formula	symmetry	system	theory	remark	calculated bandgap energy [eV]
orthorhombic Zn2Cd2Se3Te	Pmm2, orthorhombic	-	DFT (PBEsol)	-	0.31
triclinic Ga3Al3AsP5	P1, triclinic	at 1 GPa	GLLB-SC	-	2.53
rhombohedral CoNiSi4	R-3m, rhombohedral	-	DFT-LDA	-	0.00
monoclinic WTiO4	C2/m, monoclinic	(001)-plane biaxial strain: -1%	DFT (PBE)	doubtful: the gap is so narrow that the bands may be crossed or inverted	0.03
hexagonal InHfN2F	P-6m2, hexagonal	-	HSE06@PBE	-	1.50
monoclinic SnGe	C2/m, monoclinic	+4.5% (010) biaxial strain, out-of-plane dimension fixed	DFT (PBEsol)	-	0.00
trigonal Bi3Te2S	P-3m1, trigonal	(0001)-plane biaxial strain: -2.4%	PBE+D3	doubtful: the gap is so narrow that the bands may be crossed or inverted	0.05
hexagonal LaSb2As3	P-6m2, hexagonal	(10-10)-plane biaxial strain: +1.5%	revPBE	-	0.00